compound; system; functional; remark; result
gaseous CoH2Cl; name: chlorodihydridocobalt; ωB97M-V//ωB97X-D3(BJ); "a ground state's spin is unsure; a species has a lower, rearranged form"; ΔE_relax (anion, neutral geometry → anion geometry) -1.57 eV
reaction Al(N(CH3)2)2(dmap)* → Al(N(CH3)2)(dmap)* + N(CH3)2* on Al/Ni-terminated NiAl(110); dmap: 1-dimethylamino-2-propoxide; RPBE//rev-vdW-DF2; -; "activation energy (E_a) relative to the adsorbed reactant state 0.61 eV; E_a,app (from the gas-phase reactant) 0.36 eV"